transition-state theory on optB88-vdW//r2SCAN+rVV10 (no better than guessing on published processes) run on clean ruthenium (0001) versus OH-terminated amorphous SiO2 (4.1 OH/nm²), initial uptake of MoCl5 after the inhibitor acetylacetone (enol) (100 Pa; a full layer wherever it stays), precursor supplied at 10 Pa (remark: r2SCAN+rVV10 missed its lab check on sticking probabilities; first steps on ideal surfaces, not a film's selectivity; one patch of a glass that a learned potential made; the slab has a lower form; this approach missed its lab check on selectivity; uptake on Ru(0001) is rough; uptake on SiO2 may be too low) finished: log10(R_Ru(0001)/R_SiO2) for uptake at 250 °C = 0.0, log10(R_Ru(0001)/R_SiO2) for uptake at 400 °C = 0.4, log10(R_Ru(0001)/R_SiO2) for uptake at 550 °C = 0.9